SrAu4Sb [F-43m], neutral antisite Sb on the Au sublattice, cell size N_atoms = 24; LAK; density of electronic states g(E) within roughly 0.4 eV on either side of the Fermi level 0.271 states/eV per atom
La2Cu4GeSb3 [P-4m2]; MACE-MPA-0 (machine-learned potential); volume per atom 21.2 A^3/atom
L21 NdCu2In, (110)-oriented surface, 4.7 Å thick; TM; work function φ 2.87 eV
CsKCd2Sb2 [P-3m1]; CAM-B3LYP; theoretical max. energy gap near EF 2.917 eV; theoretical occupied-unoccupied gap 2.917 eV
InGa3AlSb5 [Cm], (010)-oriented surface, 4.4 Å thick; r2SCAN+D3(BJ) (remark: doubtful: it includes the strain energy of another functional's geometry); surface formation energy 0.56 J m-2
Y2Ni6B [Fm-3m]; r2SCAN+rVV10; volume per atom 12.9 A^3/atom
CsLiCu2Br4 [I222], neutral vacant Cu site, cell size N_atoms = 32; r2SCAN+rVV10; max. atomic spin moment ms 0.402 μ_B
Ga2SeS4 [I4/m]; DFT (PBEsol) (remark: doubtful); hole conductivity effective mass (directional harmonic mean) 2.725 mₑ
La4N2O [R-3m], (11-20)-oriented surface, 7.2 Å thick; DFT (PBEsol); surface formation energy 1.04 J m-2
Ti4Rh3 [R-3], neutral vacant Rh site, rhodium-rich, 28 atoms/cell; r2SCAN+D3(BJ)-ATM; defect formation enthalpy ΔHf 2.34 eV
La4Zn3Ga [R-3m], (11-20)-oriented surface, 10.4 Å thick; HSE06 hybrid DFT (remark: doubtful: it includes the strain energy of another functional's geometry); surface formation energy 0.79 J m-2
RuRh2 [P-3m1], neutral H at an interstitial site, ruthenium-rich, 27 atoms/cell; PET-MAD-S 1.6 (machine-learned potential); defect formation enthalpy ΔHf 0.25 eV
MgSnIn4Se8 [R3m], neutral Sn-on-Se antisite (next to 3 In and 1 Mg), 28-atom cell, from the pure elements; rev-vdW-DF2 (remark: doubtful: it includes the strain energy of another functional's geometry); defect formation enthalpy ΔHf 2.32 eV
La2Cu4As2P [C222_1]; r2SCAN meta-GGA; volume per atom 19.1 A^3/atom
InBP2 [P3m1]; PBEsol+D3; density of electronic states g(E) within roughly 0.2 eV on either side of the Fermi level 0.136 states/eV per atom
NaPd3Ge2 [Imma], Co replacing Pd (site 2 of 2), 1 of 18 replaced; DFT (PBEsol); density of electronic states g(E) within roughly 0.4 eV on either side of the Fermi level 0.297 states/eV per atom
YNiAu [P2_1/c]; r2SCAN meta-GGA; min. internuclear distance 2.312 Å
Sc2S [P6_3mc], Cl replacing S, 1 of 8 replaced; GAM (remark: doubtful: it includes the strain energy of another functional's geometry); substitutional energy 0.80 eV
Nb2TiSe6, sheet; r2SCAN meta-GGA; density of electronic states g(E) within roughly 0.4 eV on either side of the Fermi level 0.538 states/eV per atom
LiCuAl2Se4 [I-42m], neutral vacant Cu site, relative to the pure elements, supercell of 32 atoms; DFT-LDA (remark: doubtful: it includes the strain energy of another functional's geometry); defect formation enthalpy ΔHf 0.91 eV
SrCuSn2 [Cmcm], (001)-oriented surface, 9.0 Å thick; DFT (PBEsol); density of electronic states g(E) within roughly 0.2 eV on either side of the Fermi level 0.493 states/eV per atom
Sr2PtZn7 [P-4m2], neutral Xe at an interstitial site, cell size N_atoms = 30; r2SCAN meta-GGA; density of electronic states g(E) within roughly 0.4 eV on either side of the Fermi level 0.418 states/eV per atom
K3OBr [P4/mbm]; mBEEF (remark: doubtful: it includes the strain energy of another functional's geometry); E_f -1.54 eV/atom
Al5P2Sb3 [I-4m2], neutral Cu at an interstitial site, relative to the pure elements, supercell of 50 atoms; PET-OMat-S (machine-learned potential); defect formation enthalpy ΔHf 1.07 eV
SnPt2STe2Se3 [Cm]; r2SCAN+D3(BJ); E_f -0.40 eV/atom
MgBeSe2 [Cm], neutral vacant Mg site (site 2 of 2), relative to the pure elements, supercell of 48 atoms; r2SCAN meta-GGA; defect formation enthalpy ΔHf 5.03 eV
Cu4Cd2Si2TeSe7 [Cm]; PET-MAD-S 1.6 (machine-learned potential); E_f -0.34 eV/atom
YbPb [P4/mmm], (101)-oriented surface, 13.8 Å thick; HSE06 hybrid DFT; theoretical band gap 0.00 eV
YSc2Te4 [C2/m], (001)-oriented surface, 19.2 Å thick; r2SCAN+SOC; work function φ 4.68 eV
wurtzite ZnSe [P63mc], Sc substituting for Zn, 1 in 24; DFT (PBEsol) (remark: doubtful: the moment doesn't fit the electron count, so bands are partly filled on this k-mesh); total magnetic moment per cell 0.733 μ_B; max. atomic spin moment ms 0.377 μ_B
Pd3Bi [Pmma], neutral vacant Pd site (site 2 of 4), cell size N_atoms = 32; PBEsol+DMFT; maximum dynamically screened moment of a d shell in the paramagnetic state 0.017 μ_B; largest instantaneous d-shell magnetic moment 0.656 μ_B
SrBeSbH [P3m1], (11-20)-oriented surface, 16.8 Å thick; DFT (PBEsol); theoretical direct band gap 1.510 eV